Calculated properties

tetragonal Cu2Sr2TeSeF2 (P4mm)
functional: r²SCAN
electric field gradient V_zz at Cu: 0.59 ×10²¹ V/m²
Cu quadrupolar asymmetry parameter η_Q: 0.39
Cu quadrupolar coupling constant C_Q (absolute value): 3.15 MHz
highest pure quadrupole resonance frequency of copper: 1.61 MHz
electric field gradient V_zz at Te: 7.82 ×10²¹ V/m²
Te quadrupolar asymmetry parameter η_Q: 0.00

tetragonal CuYAs2 (P4/nmm)
functional: r²SCAN
optical absorption per unit volume of a small spherical particle in water between 400 and 700 nm: 16 μm²/μm³
optical absorption per unit volume of a small spherical particle in water between 700 and 1350 nm: 6.1 μm²/μm³

hexagonal Mg6Ba2Si3 (P-62m)
functional: r²SCAN
imaginary part of the dielectric constant due to interband transitions at 0.5 eV: 26
imaginary part of the dielectric constant due to interband transitions at 0.75 eV: 11
imaginary part of the dielectric constant due to interband transitions at 1 eV: 7.5
imaginary part of the dielectric constant due to interband transitions at 1.25 eV: 15
imaginary part of the dielectric constant due to interband transitions at 1.5 eV: 18
imaginary part of the dielectric constant due to interband transitions at 2 eV: 16

tetragonal Sn2PdNiLa (P4/nmm)
functional: r²SCAN
Ni quadrupolar coupling constant C_Q (absolute value): 5.02 MHz
highest pure quadrupole resonance frequency of nickel: 2.51 MHz
electric field gradient V_zz at Pd: 0.84 ×10²¹ V/m²
Pd quadrupolar asymmetry parameter η_Q: 0.00
Pd quadrupolar coupling constant C_Q (absolute value): 13.4 MHz
highest pure quadrupole resonance frequency of palladium: 4.02 MHz

orthorhombic In5PdMg6 (Cmmm)
functional: r²SCAN
plasma energy: 6.89 eV
square root of the mean-square Fermi velocity: 10.4 ×10⁵ m/s
λ × ρ_0: 11.7 ×10⁻¹⁶ Ω m²
lowest plasma frequency ω_p: 6.30 eV
highest plasma frequency ω_p in any direction: 7.48 eV
figure of merit ρλ along the optimal transport axis: 10.4 ×10⁻¹⁶ Ω m²

MgNiB4 (Pbam)
functional: r²SCAN
calculated energy gap: 0.00 eV

rhombohedral ZnNi6P (R-3m)
functional: r²SCAN
enthalpy of formation: -0.20 eV atom⁻¹

orthorhombic CrF5 (P2_12_12_1)
functional: r2SCAN+U+rVV10
average Bader volume of Cr: 5.9 Å^3
average Bader volume of F: 14.1 Å^3